Calculated properties

When hexagonal LiAgRuH6 (P-6m2) (in the unit cell of LiInRuH6) is calculated with GGA-PBEsol, the average DOS within approximately ±0.2 eV of the Fermi level is 0.316 states/eV per atom.

We ran HSE on tetragonal WMoRu (P4/nmm) (in the unit cell of NbMoRu) and found that its average DOS within approximately ±0.2 eV of the Fermi level is 0.422 states/eV per atom.

We ran rMS-RPBEl on orthorhombic Cu2Au (Immm) and found that its average DOS within approximately ±0.2 eV of the Fermi level is 0.277 states/eV per atom and its average Fermi velocity is 9.871 10⁵ m/s.

We ran HSEsol on cubic YZr3N4 (Pm-3m) and found that its average DOS within approximately ±0.2 eV of the Fermi level is 0.225 states/eV per atom.